First-principles data

formula & symmetry & theory & result & measured \\
\hline
Li2Ba3Au4 & I4/mmm & r2SCAN meta-GGA & width of the transparency window above the lowest plasmon 0.00 eV; energy width of the hyperbolic regime 0.00 eV; chroma 33; CIELAB lightness 75; a* (CIE 1976 L*a*b*) 3; CIE 1976 colour parameter b* 33 & - \\
HgBr$_{2}$ & I$\bar{4}$2d, no. 122 & HSE06+D3 & formation energy per atom -0.52 eV/atom & HgBr2 (Cmc21): formation enthalpy -169.45 kJ/mol (298 K) \\
CaB$_{3}$C$_{4}$N & Pmm2, no. 25 & r2SCAN meta-GGA & electronic contribution to the dielectric constant from r2SCAN 6.73 & - \\
Li$_{5}$TlB$_{4}$ & Pmm2, no. 25 & linear response in r²SCAN & λ$_{ep}$ 0.61 & - \\